Simulation summary

According to MGGAC, tetrafluorosilane (C2/c, #15) has an effective mass of electrons of 0.63 m0.
According to DFT-r2SCAN, titanium vanadium chromium nitride (Ti3VCrN5) (R3m, #160) (+2% biaxial strain in the (0001) plane, other dimensions held) (remark: doubtful) has a strain energy of 14.85 meV atom⁻¹ and a mean in-plane normal stress in the tension-positive convention of 12.29 GPa.
At the vdW-DF3-opt2 level, titanium tungsten nickel silicide (TiWNi2Si2) (P2_1/m, #11) (at 10 GPa) shows an electronic density of states near the Fermi level (within about 0.4 eV) of 0.605 states/eV per atom.
According to DD-RSH-CAM, PtSCl2 (P-1) has a calculated minimum direct band gap of 3.535 eV.
According to MACE-MPA-0 (machine-learned potential), lakargiite (calcium zirconium oxide) has a Voigt–Reuss–Hill shear modulus of 79.01 GPa, a VRH-averaged elastic modulus E of 200.9 GPa, a polycrystalline Poisson's ratio ν (Hill average) of 0.272, an aggregate compressional wave velocity VP of 7.519 km s⁻¹, a S-wave velocity of the polycrystalline material of 4.210 km s⁻¹ and a Debye temperature ΘD from the average sound velocity of 588.0 K. When it is measured, the Young's modulus is 180 GPa (ceramic).
According to DFT-PBEsol, uranium chromium carbide (UCr4C4) (I4/m, #87) has an elastic stiffness coefficient c33 of 381.5 GPa, an elastic stiffness coefficient c44 of 150.2 GPa, a polycrystalline Poisson's ratio ν (Hill average) of 0.272, an aggregate compressional wave velocity VP of 6.913 km s⁻¹, a S-wave velocity of the polycrystalline material of 3.868 km s⁻¹ and a Debye temperature ΘD from the average sound velocity of 591.0 K.
According to SevenNet-l3i5 (machine-learned potential), barium zinc oxide (BaZn2O3) (Immm, #71) (remark: without LO-TO splitting) has a maximum zone-center phonon frequency (no LO-TO splitting) of 487 cm-1.
According to r2SCAN+D3(BJ), C3H6N8 (P-1, #2) (at 0.5 GPa) has an a of 6.097 Å, a c-axis lattice parameter of 7.845 Å, a mass density of 1.848 g/cm^3, a ⟨dNN⟩ of 1.165 Å, a shortest N–neighbor distance in the first coordination shell of 1.013 Å and a longest N bond length in the first coordination shell of 1.419 Å.
At the DFT-r2SCAN level, Cr3Mo5 (Im-3m) shows an electronic density of states near the Fermi level (within about 0.2 eV) of 0.568 states/eV per atom, a Voigt–Reuss–Hill shear modulus of 123.7 GPa, a VRH-averaged elastic modulus E of 322.1 GPa, an elastic stiffness coefficient c11 of 495.0 GPa, an elastic stiffness coefficient c12 of 159.8 GPa and an elastic stiffness coefficient c44 of 100.7 GPa.
According to MACE-MPA-0 (machine-learned potential), Li2C2N2TeSe (P3m1, #156) (remark: without LO-TO splitting) has a maximum zone-center phonon frequency (no LO-TO splitting) of 2174 cm-1.
At the DFT-r2SCAN level, W2RuPt intermetallic (P4/mmm, #123) shows an elastic stiffness coefficient c33 of 545.2 GPa, an elastic stiffness coefficient c44 of 216.6 GPa, a polycrystalline Poisson's ratio ν (Hill average) of 0.271, an aggregate compressional wave velocity VP of 5.547 km s⁻¹, a S-wave velocity of the polycrystalline material of 3.107 km s⁻¹ and a Debye temperature ΘD from the average sound velocity of 417.5 K.
At the MACE-MPA-0 (machine-learned potential) level, Al2PAs (Pmn2_1, #31) (+1.2% uniaxial strain along [010]) shows a strain energy of 1.035 meV atom⁻¹ and a uniaxial stress σ (positive in tension) of 1.270 GPa.
At the DFT-PBEsol level, Bi2SO5 (P1, #1) shows a formation enthalpy of -1.34 eV per atom.
According to DFT (LDA), Al2SSeTe (Cm, #8) has a formation enthalpy of -0.74 eV per atom.
According to PET-OMat-S (machine-learned potential), TaMn2Ga (P4/mmm) (+1.2% biaxial strain in the (001) plane) has a V/N of 13.7 Å³/atom.
According to DFT (LDA), AgF2 (Cmce) has an electronic density of states near the Fermi level (within about 0.2 eV) of 0.587 states/eV per atom.
According to r2SCAN+rVV10, MgHg2S2Se (C2, #5) has a V/N of 23.5 Å³/atom.
According to PET-MAD-S 1.6 (machine-learned potential), zirconium titanium molybdenum nitride (Zr2TiMoN4) (P2/m, #10) (+1.5% biaxial strain in the (100) plane) has a V/N of 11.1 Å³/atom.
At the DFT-PBEsol level, Lu3Si5N9O (Pbcm) shows a lowest ω_opt(Γ) (< 0 if imaginary) of 27.68 cm-1, an average ε∞ of 5.122 and a long-wavelength refractive index n∞ averaged over polarisation directions of 2.263.
At the PET-MAD-S 1.6+D3(BJ) (machine-learned potential) level, C2H5NO2 (P1, #1) (at 4 GPa) shows a relative enthalpy ΔH vs. the P31 polymorph of 2.02 meV atom⁻¹.
At the sX-LDA level, sodium lithium scandium sulfide (NaLiSc2S4) (P3m1, #156) shows a calculated minimum direct band gap of 3.191 eV.
At the DFT (LDA) level, Hf2V3Os intermetallic (R-3m, #166) (remark: doubtful: it includes the strain energy of another functional's geometry) shows a formation enthalpy of -0.34 eV per atom.
At the DFT-HSE06 level, LiCu2AgZrSe4 (P-42m, #111) shows an a of 5.861 Å, a c-axis lattice parameter of 6.172 Å, a mass density of 5.083 g/cm^3, a ⟨dNN⟩ of 2.541 Å, a shortest Ag–neighbor distance in the first coordination shell of 2.704 Å and a longest Ag bond length in the first coordination shell of 2.704 Å.
According to DFT (LDA), BaNiS2O8 (R-3) has a V/N of 11.7 Å³/atom.